monoclinic hafnium dioxide (P2$_{1}$/c), interstitial N atom, charge 0, spin 1/2, about C1 symmetry, nucleus: O with 3 Hf at 2.04 to 2.10 Å, 3.7 Å from the atom with the most spin / r2SCAN on HSE06 geometries / oxygen-17 quadrupole coupling constant (QCC): -0.92 MHz / Voronoi atomic spin population ρ: 0.007 electrons
alpha-quartz silicon dioxide (P3$_{2}$21), P atom occupying an O lattice site, charge +1, spin 1, about C1 symmetry, nucleus: O with 2 Si at 1.62 to 1.63 Å, 2.87 Å from the atom with the most spin / r2SCAN on HSE06 geometries (remark: the ground state is unsure) / oxygen-17 quadrupole coupling constant (QCC): -4.65 MHz / Voronoi atomic spin population ρ: 0.064 electrons